Simulation summary

## O vacancy with added S near the amorphous La2O3/amorphous SiO2 interface, z = 1.8 Å into amorphous La2O3, with z = 0 at interface 1
r²SCAN results
remark: one site in one model; the passivant doesn't stay bonded at the defect; the defect moves or rebonds away from this site; includes a wider rearrangement of the stack; an unsure charge correction; its depth differs with its charge; the same calculation in HSE06 missed its lab check
Et − Ev (+6/+2), a-La2O3: 1.59 eV

## an O vacancy near the interface of amorphous La2O3 on amorphous HfO2, 5.2 Å into the amorphous HfO2 from interface 2, at a site bonded to 3 Hf
HSE results
remark: one site in one model; includes a wider rearrangement of the stack; not converged with the cell's size; a lower structure may be missing; this method missed its lab check
Et − Ev (+2/0), a-La2O3: 3.65 eV
EC − Et (+2/0, a-La2O3): 1.07 eV
Et − Ev (+2/0), a-HfO2: 4.40 eV
EC − Et (+2/0, a-HfO2): 1.15 eV